First-principles data

crystal	symmetry	case	method	result
CuCoO<sub>2</sub>	P6<sub>3</sub>/mmc	temperature: 300	r2SCAN+U	lattice thermal conductivity in its best direction at 300 K by the Boltzmann equation in r2SCAN+U 130.39 W/(m K); lattice thermal conductivity in its worst direction at 300 K by the Boltzmann equation in r2SCAN+U 120.32 W/(m K); ratio of the best direction's lattice thermal conductivity to the worst's at 300 K by the Boltzmann equation in r2SCAN+U 1.08; mean lattice thermal conductivity with one isotope of each element at 300 K by the Boltzmann equation in r2SCAN+U 126.69 W/(m K); mean width of the phonons, as a share of their frequency, at 300 K by the Boltzmann equation in r2SCAN+U 1.0 %; share of the lattice thermal conductivity that is tunnelling between modes at 300 K by the Boltzmann equation in r2SCAN+U 0.0 %
Na<sub>2</sub>NiO<sub>3</sub>	C2/m	temperature: 300	r2SCAN+U	lattice thermal conductivity in its best direction at 300 K by the Boltzmann equation in r2SCAN+U 12.33 W/(m K); mean lattice thermal conductivity with one isotope of each element at 300 K by the Boltzmann equation in r2SCAN+U 9.62 W/(m K); share of the heat-carrying phonons' scattering that is by four-phonon collisions at 300 K by the Boltzmann equation in r2SCAN+U 18 %; free path beyond which half of the heat is carried at 300 K by the Boltzmann equation in r2SCAN+U 22.3 nm